First-principles data

According to PBE, CsCl-type NbRu (remark: without LO-TO splitting) has an ω_max(Γ) of 122 cm^-1.
According to LDA, trigonal Al5As3GaSb3 (P3m1, trigonal) (remark: doubtful: it includes the strain energy of another functional's geometry) has a formation energy of -0.3 eV atom⁻¹.
At the PBE level, Zr10NiSnSb4 (I422) shows a volume of 22 Å³ per atom.
According to PBE0@PBE, cubic Ge5Si3 (P-43m, cubic) has a computed band gap of 1.4 eV.
At the PET-MAD-S 1.6 (machine-learned potential) level, MgCdH3F (Amm2) shows a softest optical mode frequency at q = 0 (negative if unstable) of 93.04 cm^-1.
According to rev-vdW-DF2, VW3S7Se (P3m1) has a magnetic moment of 0.1 μ_B/atom.
According to PET-OMat-S (machine-learned potential), CaCdSb (P-62m) has a volume of 29 Å³ per atom.
At the WC level, cubic CdGa4O8Zn (F-43m, cubic) shows a formation energy of -1.8 eV atom⁻¹.